Simulation summary

Calculations on gas-phase bond cleavage in CoOCl⁻ yielding CoO + Cl⁻ with ωB97M-V//ωB97X-D3(BJ) (remark: not checked against measurements) yield a dissociation energy at 0 K of 3.31 eV. With harmonic transition-state theory on RPBE//rev-vdW-DF2, we obtain for the reaction CH3C(CH)O* + O* → CH3C(C)O* + OH* on Mo(321) a log10 of the forward rate coefficient in s⁻¹ per surface site at 200 °C, for unit coverages of the reactants of -1.6, a log10 of the forward rate coefficient in s⁻¹ per surface site at 300 °C, for unit coverages of the reactants of 0.9, a log10 of the forward rate coefficient in s⁻¹ per surface site at 400 °C, for unit coverages of the reactants of 2.7 and a log₁₀(k_−1/s⁻¹), reverse step, per site with θ = 1 for each reacting adsorbate, T = 300 °C of 0.5. With r²SCAN+rVV10, we obtain for the etch step (*Si)2(*SiH)Si(OH) + HF(g) → (*Si)2(*SiH)SiF + H2O(g) (HF replacing OH) on OH,H-co-terminated Si(100)-(2×1), one OH and one H per dimer, with same-side placement of every OH in the row (simulation cell with a 1.18 nm² cross-section parallel to the surface) a zero-point energy contribution to the activation energy from the adsorbed state of -0.02 eV, a zero-point energy correction to the transition-state energy, relative to the separated reactants of 0.07 eV, a zero-point correction to the adsorption energy before reaction of 0.09 eV and a zero-point energy correction to the reaction energy, from separated reactants to separated products of 0.02 eV. Calculations on a Cl atom (bonded to Si) of intact adsorbed SiHCl3 on RuAl(110) (clean surface) (surface coverage 1.00 nm⁻²) with r²SCAN+rVV10 (remark: at best metastable, as a reacted form is lower) yield a length of the Cl–Si bond of 2.03 Å and a height relative to the topmost heavy atom of the surface before adsorption of 5.4 Å. Calculations on the ligand transfer F* + BCl3 → Cl* + BFCl2, which hands Cl to a top In atom (originally bonded to 6 F; already with 1 Cl in place of as many F) on (01-12) surface of InF3 (simulation cell with a 1.17 nm² cross-section parallel to the surface) with transition-state theory on RPBE//r²SCAN+rVV10 (remark: r2SCAN+rVV10 missed its lab check on barriers) yield a log10 of the reaction rate per free site (s⁻¹) from the gas at 1 Torr and 250 °C of -9.4, a log10 of the reaction rate per free site (s⁻¹) from the gas at 1 Torr and 350 °C of -7.7, a log10 of the unimolecular rate constant in s⁻¹ at 150 °C, adsorbed state to transition state of -2.3, a log10 of the unimolecular rate constant in s⁻¹ at 250 °C, adsorbed state to transition state of 0.6 and a log10 of the unimolecular rate constant in s⁻¹ at 350 °C, adsorbed state to transition state of 2.5. Calculations on a vacancy of Ga next to interstitial H in zinc-blende GaAs [F-43m] (charge -1, spin 1/2, about Cs symmetry, nucleus: Ga with 4 As at 2.46 to 2.49 Å, 2.47 Å from the atom with the most spin, mean of 2 alike) with hybrid DFT (HSE06) (remark: probably depends on the cell's size; the isotropic part lacks core polarization) yield a smallest-magnitude principal value of the ⁶⁹Ga hyperfine tensor of -1.25 MHz, a gallium-69 hyperfine parameter along the principal axis of second-strongest coupling of 1.31 MHz and a ⁶⁹Ga principal hyperfine coupling constant (largest in magnitude) of 30.7 MHz. Calculations on a surface O atom (bonded to Si, and to Si of the adsorbate; 0.1 Å above the adsorbate-free surface's top heavy atom) beside the adsorbed product of the step O-SiH(NMe2)2* + H → O-SiH(NMe2)* + HNMe2 (earlier: SiH(NMe2)3 binds at O-H and loses NMe2 as HNMe2) on silanol-terminated SiO2 (α-cristobalite, (101) face) with 4.9 single ≡Si–OH sites per nm² (surface coverage 0.61 nm⁻²) with PBEsol ΔSCF on r²SCAN+rVV10 geometries (remark: its lab check passed, but had no case like this; the product may have lower forms) yield an O 1s BE (vs. E_vac of the adsorbate-free surface, one-point calibration to experiment) of 538.06 eV and a ΔBE(O 1s) vs. the substrate peak of 0.12 eV. Calculations on the oxidation by aqueous HOCl of the Si–Si bond in silicon modeled as a Si(SiH3)2(OH)–SiH3 cluster (single-step oxidation in 1 M etchant, 3 extra water molecules treated explicitly) with ωB97M-V/C-PCM//B3LYP-D4 (remark: this method missed its lab check; the change with temperature is unreliable) yield a log10 of the pseudo-first-order Eyring rate constant per bond in s⁻¹ at 80 °C and 1 mol/L etchant of -1.0.